BiSc(BO3)2 (space group #148) by r2SCAN → binding energy of a hydrogen-like acceptor 148.6 meV, orbital radius of a hydrogen-like acceptor 2.8 Å, binding energy of a hydrogen-like donor 77.1 meV, orbital radius of a hydrogen-like donor 4.9 Å, static permittivity that screens a point charge 20.0
Zn2TaN3 (space group #36) by r2SCAN → binding energy of a hydrogen-like acceptor 193.5 meV, orbital radius of a hydrogen-like acceptor 3.1 Å, binding energy of a hydrogen-like donor 91.5 meV, orbital radius of a hydrogen-like donor 6.4 Å, static permittivity that screens a point charge 12.1
AgInS2 (space group P3m1) by r2SCAN → binding energy of a hydrogen-like acceptor 38.0 meV, orbital radius of a hydrogen-like acceptor 8.8 Å, binding energy of a hydrogen-like donor 4.9 meV, orbital radius of a hydrogen-like donor 71.7 Å, static permittivity that screens a point charge 20.8
orthorhombic stannous selenide (space group #62) by r²SCAN+rVV10 → binding energy of a hydrogen-like acceptor 6.5 meV, orbital radius of a hydrogen-like acceptor 35.4 Å, binding energy of a hydrogen-like donor 3.9 meV, orbital radius of a hydrogen-like donor 59.6 Å, static permittivity that screens a point charge 30.4
NaSrP (space group #189) by r²SCAN+rVV10 → binding energy of a hydrogen-like acceptor 45.2 meV, orbital radius of a hydrogen-like acceptor 10.0 Å, binding energy of a hydrogen-like donor 26.7 meV, orbital radius of a hydrogen-like donor 17.1 Å, static permittivity that screens a point charge 15.3
Sc2GeS4 (space group Pnma) by r2SCAN → binding energy of a hydrogen-like acceptor 8.2 meV, orbital radius of a hydrogen-like acceptor 24.7 Å, binding energy of a hydrogen-like donor 11.4 meV, orbital radius of a hydrogen-like donor 17.6 Å, static permittivity that screens a point charge 36.9
Mg3ZnO4 (space group #221) by r2SCAN → binding energy of a hydrogen-like acceptor 232.6 meV, orbital radius of a hydrogen-like acceptor 2.6 Å, binding energy of a hydrogen-like donor 36.0 meV, orbital radius of a hydrogen-like donor 16.2 Å, static permittivity that screens a point charge 12.2
Rb3PaSe4 (space group #65) by r²SCAN+rVV10 → binding energy of a hydrogen-like acceptor 150.1 meV, orbital radius of a hydrogen-like acceptor 4.4 Å, static permittivity that screens a point charge 13.7
Ag2GeS3 (space group #36) by r2SCAN → binding energy of a hydrogen-like acceptor 142.6 meV, orbital radius of a hydrogen-like acceptor 5.0 Å, binding energy of a hydrogen-like donor 24.9 meV, orbital radius of a hydrogen-like donor 28.1 Å, static permittivity that screens a point charge 10.3
Ca3Bi2Se6 (space group #166) by r²SCAN+rVV10 → binding energy of a hydrogen-like acceptor 23.6 meV, orbital radius of a hydrogen-like acceptor 13.4 Å, binding energy of a hydrogen-like donor 10.5 meV, orbital radius of a hydrogen-like donor 29.7 Å, static permittivity that screens a point charge 23.5
Bi3InS6 (space group #11) by r2SCAN → binding energy of a hydrogen-like acceptor 26.1 meV, orbital radius of a hydrogen-like acceptor 8.9 Å, binding energy of a hydrogen-like donor 7.6 meV, orbital radius of a hydrogen-like donor 29.2 Å, static permittivity that screens a point charge 33.3
Ca2CdSe3 (space group #15) by r²SCAN+rVV10 → binding energy of a hydrogen-like acceptor 57.0 meV, orbital radius of a hydrogen-like acceptor 7.1 Å, binding energy of a hydrogen-like donor 11.0 meV, orbital radius of a hydrogen-like donor 35.4 Å, static permittivity that screens a point charge 18.3